At the SevenNet-l3i5 (machine-learned potential) level, Au2Ni2SnSb in I4mm shows an atomic volume of 18 A^3/atom.